{"compound": "CaNi2In2", "space_group": "I4/mmm, no. 139", "method": "r2SCAN", "unit cell dimension a [Å]": 4.344, "unit cell dimension c [Å]": 10.41}
{"compound": "BaPd3Ga4", "space_group": "P4/mmm", "system": "Au substituting for Pd (8-fold site), 8.33% Au", "method": "r2SCAN", "unit cell dimension a [Å]": 4.404, "unit cell dimension c [Å]": 8.316, "⟨d⟩ from the doped site to its 8 NNs [Å]": 2.655, "ΔV/V (per-atom volumes) [%]": 0.839}
{"compound": "InAl2BAs4", "space_group": "R3m, no. 160", "method": "r2SCAN", "unit cell dimension a [Å]": 3.950, "unit cell dimension c [Å]": 39.08, "volumetric mass density [g/cm3]": 4.521, "average nearest-neighbor distance [Å]": 2.344, "minimum atomic pair distance r_min [Å]": 2.055}
{"compound": "ruthenium oxide (RuO2)", "space_group": "Pa-3, no. 205", "system": "As_O, 1 in every 16 substituted", "method": "r2SCAN", "unit cell dimension a [Å]": 4.938, "⟨d⟩ from the doped site to its 3 NNs [Å]": 2.131, "ΔV/V (per-atom volumes) [%]": 6.122}